First-principles data

formula	system	theory	remark	result
interstitial H near the interface of SiO2 on Si(110)	5.2 Å into the amorphous SiO2 from interface 2, bonded to 1 O at charge +1, bonded to 1 Si at charge -1, Fermi level at the VBM of Si, against H2 molecules	HISS	one site in one model; its depth differs with its charge; not checked against measurements	defect formation energy E$_f$ for q = +1 0.25 eV; defect formation energy E$_f$ for q = -1 3.33 eV
fluorine substituting for oxygen in amorphous indium gallium oxide with In:Ga = 2:1	at an O site originally bonded to In at 2.08 Å, In at 2.14 Å, In at 2.15 Å, In at 2.40 Å, Fermi level at the conduction band minimum, against ½F2 and ½O2	DD-PBE0	a learned potential made the glass; not checked against measurements; one site in one model	E^f (q = +1) -1.18 eV; E^f (q = -1) 1.17 eV
CH adsorbed on the Si-terminated HfSi(210) surface (b < c < a)	-	optB88-vdW//rev-vdW-DF2	the same calculation in rev-vdW-DF2 missed its lab check	formation energy relative to CH$_4$(g) and H$_2$(g) 1.04 eV
interstitial O atom in the vicinity of the SiO$_2$/Si$_3$N$_4$ interface	2.9 Å into the amorphous Si3N4 from interface 1, bonded to 2 Si at charge +1, bonded to 2 Si at charge -2, Fermi level at the VBM of amorphous Si3N4, against O2 molecules	r²SCAN	one site in one model; not checked against measurements	defect formation energy E$_f$ for q = -2 1.18 eV
Mo((CH3)3CN)2 adsorbed on Mo(111)	-	optB88-vdW//rev-vdW-DF2	the same calculation in rev-vdW-DF2 missed its lab check	energy of formation from Mo(s), CH$_4$(g), NH$_3$(g) and H$_2$(g) 1.91 eV
Ni(EtCp) adsorbed on Ni/Si-terminated NiSi(010) (axes b < a < c)	-	r2SCAN+rVV10//rev-vdW-DF2	the same calculation in rev-vdW-DF2 missed its lab check	formation energy relative to Ni(s), CH$_4$(g) and H$_2$(g) 5.62 eV
W(CH3) adsorbed on W(110)	-	rev-vdW-DF2	this method missed its lab check	formation energy relative to W(s), CH$_4$(g) and H$_2$(g) 1.41 eV
silicon vacancy close to the Si(001)/HfO$_2$ interface	1.7 Å into the Si from interface 1, the upper (001) face of Si against HfO2, at a site bonded to 4 Si, Fermi level at the VBM of Si, against Si	HSE06	one site in one model; not converged with the cell's size; not checked against measurements	defect formation energy E$_f$ for q = 0 3.62 eV; defect formation energy E$_f$ for q = -1 4.28 eV
Ni(CH2CHCH)Cp adsorbed on Al/Ni-terminated NiAl(110)	-	rev-vdW-DF2	this method missed its lab check	formation energy relative to Ni(s), CH$_4$(g) and H$_2$(g) 8.60 eV
amorphous In-Zn-O (In:Zn = 1:1) containing one interstitial O$_2$ molecule	at a site beside a void where it rests at charge 0 as a triplet O2 molecule, with O bonded to In at 2.60 Å, and O bonded to Zn at 2.29 Å, Zn at 2.40 Å, Fermi level at the conduction band minimum, against O2 gas	HSE06 (relaxed in HSE06)	a learned potential made the glass; not checked against measurements, and a related check on crystals missed; without dispersion; one site in one model	E^f (q = 0) 1.88 eV; E^f (q = -2) 0.95 eV
Co(0001) with adsorbed CH$_2$CHCH$_2$	-	r2SCAN+rVV10//rev-vdW-DF2	the same calculation in rev-vdW-DF2 missed its lab check	formation energy relative to CH$_4$(g) and H$_2$(g) 1.91 eV
Al(CH3CH(CH2)CH3)I adsorbed on Al-terminated θ-CuAl2(001)	-	rev-vdW-DF2	this method missed its lab check	energy of formation from Al(s), CH$_4$(g), HI(g) and H$_2$(g) 0.30 eV
interstitial H near the interface of Si2N2O on Si(001)	4.5 Å into the amorphous Si2N2O from interface 2, bonded to 1 N at charge +1, bonded to 2 Si at charge -1, Fermi level at the VBM of Si, against H2 molecules	r²SCAN	one site in one model; not checked against measurements	defect formation energy E$_f$ for q = 0 2.54 eV; defect formation energy E$_f$ for q = -1 2.18 eV
SiCl$_3$* on the Si-terminated hexagonal MoSi$_2$(10-11) surface	-	r2SCAN+rVV10//rev-vdW-DF2	the same calculation in rev-vdW-DF2 missed its lab check	formation energy E$_f$ with respect to gaseous HCl, SiH$_4$ and H$_2$ -3.15 eV
Ru(10-11) with adsorbed CH$_3$C(O)C(CH)CH$_2$	-	RPBE//rev-vdW-DF2	the same calculation in rev-vdW-DF2 missed its lab check	formation energy E$_f$ with respect to gaseous CH$_4$, H$_2$O and H$_2$ 5.74 eV
CH3CHC(O)CHCHCHC adsorbed on Rh(111)	-	rev-vdW-DF2	this method missed its lab check	formation energy E$_f$ with respect to gaseous CH$_4$, H$_2$O and H$_2$ 5.92 eV
adsorbed H atom on NH-precovered Ir(111), NH precoverage 7.8 × 10¹⁴ cm⁻²	1.03 nm² cell	r2SCAN+rVV10//rev-vdW-DF2	the same calculation in rev-vdW-DF2 missed its lab check on clean surfaces	formation energy w.r.t. H$_2$ gas -0.71 eV; adsorption energy relative to that on the clean surface (positive = destabilized) -0.09 eV
N on O's site in amorphous In2O3	mean over sites, Fermi level at the conduction band minimum, against ½N2 and ½O2	DD-PBE0	a learned potential made the glass; not checked against measurements, and a related check on crystals missed; a single hole may be bound too weakly	E^f (q = 0) 4.73 eV
a-In-Ga-O (In:Ga = 1:5) containing an Cl_i defect	at a site where it rests at charge -1 as a chloride ion, with Cl bonded to Ga at 2.51 Å, In at 2.64 Å, Fermi level at the conduction band minimum, against ½Cl2	HISS	a learned potential made the glass; not checked against measurements; one site in one model	E^f (q = -1) -1.13 eV
Hf(NH)I$_4$/HfN(100) with mixed Hf/N termination	-	r2SCAN+rVV10//rev-vdW-DF2	the same calculation in rev-vdW-DF2 missed its lab check; the program warned about an electronic state	energy of formation from Hf(s), HI(g), NH$_3$(g) and H$_2$(g) -11.93 eV
Ta(NH)Cl$_5$ adsorbed on (10-11)-oriented ε-TaN terminated by nitrogen atoms	-	optB88-vdW//rev-vdW-DF2	the same calculation in rev-vdW-DF2 missed its lab check	energy of formation from Ta(s), HCl(g), NH$_3$(g) and H$_2$(g) -9.06 eV
CH$_3$CH$_2$CH$_2$C* on ScSi(010) (Sc/Si termination, cell with c < a < b)	-	r2SCAN+rVV10//rev-vdW-DF2	the same calculation in rev-vdW-DF2 missed its lab check; the program warned about an electronic state	formation energy relative to CH$_4$(g) and H$_2$(g) 3.46 eV
Ni(111) with adsorbed NH$_2$	-	optB88-vdW//rev-vdW-DF2	the same calculation in rev-vdW-DF2 missed its lab check	formation energy relative to NH$_3$(g) and H$_2$(g) -0.43 eV
Ni(Me-amd) adsorbed on Ni-terminated δ-Ni2Si(100) (axes b < a < c)	Me-amd: N,N'-dimethylacetamidinate	rev-vdW-DF2	this method missed its lab check	energy of formation from Ni(s), CH$_4$(g), NH$_3$(g) and H$_2$(g) 2.85 eV